Computed values

| Crystal | Space group | Method | Result |
|---|---|---|---|
| Zr6IrAl2 | P-62m | r2SCAN | Im ε_inter at ħω = 3 eV 14; Im ε_inter at ħω = 5 eV 9.5 |
| KNd(SO4)2 | P-1 | r2SCAN | me* at 3° from [10−1] 2.0 m0; me* at 23° from [101] 16 m0 |
| VAt3 | P63/mcm | r²SCAN+rVV10 | Js 0.16 T; Fermi-level spin polarization 99 % |
| K2TlSc3F12 | R-3m | r2SCAN | electron band mass 7.70 m0 |